First-principles data

* tetragonal Ba$_2$HfTiO$_6$ (P4/mmm): r2SCAN meta-GGA shear modulus G 113 GPa, Young's modulus (Y) 280 GPa
* orthorhombic NaGe$_2$N$_3$ (Cmc2$_1$): r2SCAN meta-GGA shear modulus G 86 GPa, Young's modulus (Y) 216 GPa
* monoclinic Cd$_2$Zn$_2$TeSe$_3$ (C2): r2SCAN+rVV10 shear modulus G 20 GPa, Young's modulus (Y) 54 GPa
* CuCo4S8 (F-43m): r2SCAN meta-GGA shear modulus G 28 GPa, Young's modulus (Y) 77 GPa
* rhombohedral Sc(OH)$_3$ (R-3): r2SCAN meta-GGA shear modulus G 52 GPa, Young's modulus (Y) 127 GPa
* monoclinic Ag$_2$MnSiSe$_4$ (Pc): r2SCAN meta-GGA shear modulus G 14 GPa, Young's modulus (Y) 38 GPa
* monoclinic Ni$_3$(AsO$_4$)$_2$: r2SCAN+U shear modulus G 69 GPa, Young's modulus (Y) 178 GPa
* trigonal AuSn$_3$Se$_2$ (P-3m1): r2SCAN+rVV10 shear modulus G 22 GPa, Young's modulus (Y) 60 GPa
* Ca3InN (Pm-3m): r2SCAN meta-GGA shear modulus G 38 GPa, Young's modulus (Y) 93 GPa
* hexagonal Mg$_2$IrAl (P6$_3$/mmc): r2SCAN meta-GGA shear modulus G 45 GPa, Young's modulus (Y) 118 GPa
* YCrGeO5 (Pbam): r2SCAN+U shear modulus G 95 GPa, Young's modulus (Y) 243 GPa
* tetragonal Ti$_3$NiZn$_2$ (P4mm): r2SCAN meta-GGA shear modulus G 64 GPa, Young's modulus (Y) 167 GPa
* hexagonal Ti$_4$GaC$_2$ (P6$_3$/mmc): r2SCAN meta-GGA shear modulus G 92 GPa, Young's modulus (Y) 229 GPa
* rhombohedral CoNiSi$_4$ (R-3m): DFT (PBEsol) shear modulus G 81 GPa, Young's modulus (Y) 213 GPa
* hexagonal Zr$_3$Be$_2$B$_4$ (P-62m): r2SCAN meta-GGA shear modulus G 189 GPa, Young's modulus (Y) 428 GPa
* monoclinic Na$_2$ZnSnO$_4$ (P2/m): r2SCAN+rVV10 shear modulus G 66 GPa, Young's modulus (Y) 166 GPa
* orthorhombic Tc$_4$FeAl$_5$ (Pmmm): r2SCAN meta-GGA shear modulus G 84 GPa, Young's modulus (Y) 217 GPa
* V8O (P42/mnm): r2SCAN meta-GGA shear modulus G 72 GPa, Young's modulus (Y) 193 GPa
* cubic La$_3$MgO (Pm-3m): r2SCAN meta-GGA shear modulus G 34 GPa, Young's modulus (Y) 86 GPa
* rhombohedral Zr$_2$CN (R-3m): r2SCAN meta-GGA shear modulus G 180 GPa, Young's modulus (Y) 435 GPa
* triclinic V$_{13}$Re$_2$ (P-1): r2SCAN meta-GGA shear modulus G 55 GPa, Young's modulus (Y) 150 GPa
* monoclinic AgRhTe$_4$ (P2$_1$/c): r2SCAN meta-GGA shear modulus G 32 GPa, Young's modulus (Y) 82 GPa
* orthorhombic Ti$_4$AgIn (Cmmm): r2SCAN meta-GGA shear modulus G 38 GPa, Young's modulus (Y) 103 GPa
* triclinic Ni$_4$Pt$_7$ (P-1): r2SCAN meta-GGA shear modulus G 85 GPa, Young's modulus (Y) 227 GPa